compound & symmetry & case & functional & VBM-referenced binding energy (BE) [eV] & core-level shift [eV] & initial-state contribution to the core-level shift [eV] & BE shift due to core-hole screening [eV] \\
\hline
cubic HfO2 & Fm-3m & O 1s core level, reference: IrO2, in space group 136 & r2SCAN meta-GGA & 528.32 & -1.68 & -3.30 & 1.63 \\